NdSb [Fm-3m] by r2SCAN+rVV10 → bare intraband plasma frequency ħω_p 2.28 eV, lowest plasmon energy ħω_pl 9.72 eV, absorptance averaged over the solar spectrum in the opaque limit 60 %, visible light transmittance of a 10 nm film 37 %, mean imaginary dielectric constant ε₂ due to interband transitions at wavelengths of 800 to 2500 nm 12
orthorhombic Rh₆Ga₅Al [Immm] by r²SCAN (remark: metallic, and in good metals electrons carry most of the heat) → B/G 2.79, longitudinal speed of sound 5.54 km s⁻¹, sound velocity vT (shear mode) 2.73 km s⁻¹, Debye-averaged speed of sound 3.06 km s⁻¹, Debye temperature (ΘD) 384 K, lower limit of lattice thermal conductivity 1.1 W/m·K
monoclinic Au₂HfTe₃ [C2/m] by HSE06 → calculated Eg (direct) 0.81 eV, calculated energy gap including spin-orbit interaction 0.71 eV, calculated smallest direct gap including spin–orbit coupling (SOC) 0.81 eV
MgCo2B6 [Immm] by r²SCAN → width of the photon-energy range with hyperbolic dispersion 0.00 eV, mean imaginary dielectric constant ε₂ due to interband transitions at wavelengths of 800 to 2500 nm 24
orthorhombic BaPdSb₂ [Cmcm] by r2SCAN+rVV10 → volume-normalised absorption cross-section of a small spherical particle in water over 400–700 nm 21 μm²/μm³, volume-normalised absorption cross-section of a small spherical particle in water over 700–1350 nm 7.5 μm²/μm³
tetragonal InRuSbO₆ [P4₂nm] by r²SCAN → energy separation to the next valence band of the same spin 0.20 eV
rhombohedral K₃Y₃ZrS₈ [R-3m] by r2SCAN+rVV10 → E(VB) − E(VB−1) 0.00 eV
C14 Laves phase ScTc2 [P63/mmc] by r²SCAN → bulk modulus K 201 GPa
hexagonal CeAuSn [P6₃/mmc] by r²SCAN → ωp 1.19 eV, root mean square (RMS) electron velocity on the Fermi surface 2.70 ×10⁵ m/s, interconnect figure of merit ρλ 101 ×10⁻¹⁶ Ω m², lowest plasma frequency ωp 1.05 eV, highest plasma frequency ωp in any direction 1.25 eV, ρλ along the most favorable axis 94.4 ×10⁻¹⁶ Ω m²
Zr4InC2Sb [P-6m2] by r²SCAN → average atomic basin volume of zirconium from Bader analysis 14.3 Å^3, average atomic basin volume of indium from Bader analysis 29.8 Å^3, average atomic basin volume of carbon from Bader analysis 15.2 Å^3, average atomic basin volume of antimony from Bader analysis 28.4 Å^3
orthorhombic Ti₃Zn₂Ga₂ [Cmmm] by r²SCAN → Ti 3d projected DOS at the Fermi level (states/eV per Ti atom) 0.98, Zn 3d projected DOS at the Fermi level (states/eV per Zn atom) 0.017, Ga 4s projected DOS at the Fermi level (states/eV per Ga atom) 0.007, Ga 4p projected DOS at the Fermi level (states/eV per Ga atom) 0.11
orthorhombic LiMgRhO₄ [Imma] by r²SCAN → energy separation to the next valence band of the same spin 0.00 eV
tetragonal NiPdCu [I4mm] by r2SCAN + spin-orbit coupling → MAE per unit volume 0.64 MJ/m³, MAE 0.15 meV per magnetic atom, anisotropy field Ba 5.5 T, magnetic hardness parameter √(K/(μ₀M_s²)) 3.07, upper limit of the energy product 17 kJ/m³, spin contribution to the magnetization 0.29 T
MnFeRhAl [P-4m2] by r²SCAN → μ_Fe 2.35 μ_B, μ_Rh 0.06 μ_B
KAg3Cd(CN)6 [P312] by r2SCAN shifted to the HSE06 gap → real part of the refractive index at 589 nm with the electric field perpendicular to c 1.77, index of refraction for c-polarized light (589 nm) 1.88
Rb4La3CeO8 [R-3m] by HSE06 → calculated band gap 2.5 eV